| Crystal | Symmetry | Theory | Average volume per atom [Å3/atom] |
|---|---|---|---|
| TcRbF6 | R-3m, No. 166 | r2SCAN meta-GGA | 16.0 |